Simulation summary

| crystal | space group | method | remark | mixing energy relative to MgS and MgSe in the Fm-3m structure [meV atom⁻¹] |
|---|---|---|---|---|
| Mg2SeS | P4/mmm | PBEsol+D3(BJ) | doubtful: it includes the strain energy of another functional's geometry | 22.25 |